DFT results

At the r²SCAN+rVV10 level, Ba2ZnSi2S7 (space group C2/c) shows a u_rms(Ba) along a at 298 K of 0.116 Å, a b-axis RMS displacement of Ba at 298 K of 0.116 Å, an rms thermal displacement of Ba atoms parallel to c at 298 K of 0.114 Å, a u_rms(Zn) along a at 298 K of 0.107 Å, a b-axis RMS displacement of Zn at 298 K of 0.111 Å and an rms thermal displacement of Zn atoms parallel to c at 298 K of 0.101 Å.